Calculated properties

| Formula | Space group | Theory | Result |
|---|---|---|---|
| CaY2Se4 | Imma | DFT (r2SCAN) | cell volume per atom 28.4 Å3/atom |
| CaLiSb | #62 | DFT (r2SCAN) | volumetric mass density 3.80 g/cm^3; decomposition energy ΔE_d (compound minus competing phases) -85 meV/atom; atomization energy per atom 3.18 eV per atom |